{"compound": "tetragonal ordered Ba₀.₅Sr₀.₅ZrO₃", "space_group": "No. 123", "system": "+0.8% axial strain in the [001] direction", "method": "DFT (r2SCAN)", "effective mass of electrons [m₀]": 0.52}
{"compound": "tetragonal Cs₂CaH₂Cl₂", "space_group": "No. 123", "system": "same cell size and shape as Rb₂CaH₂Cl₂", "method": "r2SCAN+D3(BJ)", "effective mass of electrons [m₀]": 1.15}
{"compound": "orthorhombic CsCuCl₂", "space_group": "No. 63", "method": "DFT-LDA", "effective mass of electrons [m₀]": 0.33}
{"compound": "trigonal MgGe₃Zn₂O₆", "space_group": "No. 156", "method": "rVV10", "remark": "doubtful", "effective mass of electrons [m₀]": 0.79}
{"compound": "trigonal Bi₂O₃", "space_group": "No. 164", "method": "DFT (r2SCAN)", "effective mass of electrons [m₀]": 0.29}
{"compound": "rhombohedral InGa₃Al₂P₆", "space_group": "No. 146", "system": "+0.5% axial strain in the [11̄00] direction", "method": "DFT (PBEsol)", "effective mass of electrons [m₀]": 0.14}
{"compound": "monoclinic ordered Hf₀.₅Zr₀.₂₅Ti₀.₂₅O₂", "space_group": "No. 6", "system": "under biaxial strain of -2.4% in the (001) plane, other dimensions fixed", "method": "DFT (PBEsol)", "effective mass of electrons [m₀]": 3.57}
{"compound": "rhombohedral Zr₈O₁₃", "space_group": "No. 148", "method": "AM05", "remark": "doubtful", "effective mass of electrons [m₀]": 0.74}